Calculated properties

According to CCSD(T)//ωB97X-D3(BJ), the gas-phase dissociative electron attachment e⁻ + BBr3(OMe2) → BBr3⁻ + Me2O (remark: not checked against measurements) has a thermochemical threshold energy at 0 K of -0.28 eV.
According to r2SCAN meta-GGA, a N interstitial (N$_{i}$) in monoclinic HfO$_2$ (charge 0, at a 3-fold site of O, C1 symmetry) has a bond length N-O (at the defect) of 1.403 Å and a net spin moment of 1 μB.
At the r2SCAN+rVV10 level, one platinum atom on an unsupported 1T-ZrS$_2$ monolayer with two sulfur vacancies, one on each side, at the closest possible distance (at the transition state for passing through) shows a distance from the sheet's mid-plane of 0.20 Å, a Bader charge of Pt of -0.99 e, a shortest Pt-Zr distance of 2.51 Å and a deformation energy of the sheet of 0.56 eV.
At the ωB97M-V//r2SCAN+rVV10 level, the reaction AlCl* + F* + HCl(g) → AlCl2* + HF(g) at a top Al atom (originally bonded to 5 F) on amorphous AlF3 (1.39 nm² cell) (remark: not checked against measurements; one site of one small amorphous model) shows a reaction energy of the ligand's uptake of 0.44 eV.